Ta3NbP4 (Imm2), (100) surface, 6.6 Å film by r2SCAN meta-GGA => density of states within about 0.2 eV of the Fermi level 0.276 states/eV per atom
LaBiPbSnO6 (R3) by r2SCAN meta-GGA => energy of formation -2.02 eV per atom
Mn3Fe2Ge3 (P63/mcm) by PBEsol+DMFT => largest lasting moment of a d shell in the paramagnet 2.738 μB, largest instantaneous moment of a d shell 3.106 μB
CsLiHgF6(11-20) surface (P312), 10.9 Å film by MS-PBEl (remark: doubtful: it includes the strain energy of another functional's geometry) => surface energy 0.01 J/m²
Pb6S5Te (P2/m), (110) surface, 3.7 Å film by r2SCAN meta-GGA => ionization potential 4.37 eV
BaPd2Ge(10-10) surface (R-3m), 12.6 Å film by r2SCAN meta-GGA => density of states within about 0.2 eV of the Fermi level 0.522 states/eV per atom
K2AuAgO4(010) surface (Amm2), 4.3 Å film by HSE06 hybrid DFT => computed smallest direct gap 3.092 eV
ordered Ga0.25Al0.75As0.5Sb0.5 (P-4m2), zinc replacing gallium, 1 in 4 by HSE06 hybrid DFT => computed widest gap near the Fermi level 1.346 eV, computed gap between filled and empty levels 0.000 eV
KLaS2 (R-3m), bismuth replacing lanthanum, 1 in 7 by GGA-PBEsol => substitution energy 4.36 eV
Ti5Ru6As(001) surface (Immm), 12.9 Å film by GGA-PBEsol => density of states within about 0.2 eV of the Fermi level 0.652 states/eV per atom
CoNi2Te2 (Ibam) by PBEsol+DMFT => largest lasting moment of a d shell in the paramagnet 0.148 μB, largest instantaneous moment of a d shell 1.395 μB, mass enhancement of the quasiparticles 1.499
Sr2Ir3O8 (C2/m) by r2SCAN meta-GGA => lattice constant a 11.35 Å, lattice constant b 6.360 Å, lattice constant c 5.389 Å
Ti2Ga3 (P4/m) by HSE06 hybrid DFT => density of states within about 0.2 eV of the Fermi level 0.386 states/eV per atom
MnIr4Ga3 (I4/mmm), neutral antisite gallium on the manganese sublattice, 32-atom cell, from the pure elements by GGA-PBEsol => defect formation energy -0.34 eV
ZrSnS4, freestanding sheet by AM05 => ionization potential 6.53 eV
TaWMoSe6 (Cm), sheet, 2 layers by r2SCAN+D3(BJ) => cleavage energy 0.52 J/m²
CsKZnSn (Amm2), neutral cesium monovacancy, 32-atom cell by EV93 => net spin moment of the cell 1.002 μB, largest spin moment on one atom 0.095 μB
scheelite-type BaMoO4 (I41/a), (001) surface, 12.6 Å film by GGA-PBEsol => ionization potential 6.91 eV
Pb2SnTeSe2 (Cm) by HSE06 hybrid DFT => mean distance from Se to its 6 nearest neighbours 3.116 Å, mean distance from Te to its 6 nearest neighbours 3.198 Å
Ga4Al2PAs5 (Pm), neutral gallium monovacancy (site 2 of 4), 24-atom cell by PBEsol+D3 (remark: doubtful) => net spin moment of the cell 0.000 μB, largest spin moment on one atom 0.000 μB
Ti3Ni2Au3 (P-62m), platinum replacing gold, 1 in 9 by GGA-PBEsol => density of states within about 0.4 eV of the Fermi level 0.890 states/eV per atom
Cu2ZnSiSSe3 (P1), neutral Cu-on-Se antisite (site 2 of 2), 40-atom cell, from the pure elements by MACE-MPA-0 (machine-learned potential) => defect formation energy 2.45 eV
ZrTe, chlorine replacing tellurium in a sheet, 1 in 18 by GGA-PBEsol => work function 3.61 eV
FrAuSe(100) surface (Cmcm), 10.9 Å film by r2SCAN+D4 => electron affinity 2.14 eV